First-principles data

Within DFT-HSE06, orthorhombic Pb₂Cl₃F (#43) is found to have a mean atomic volume of 27.9 A^3/atom.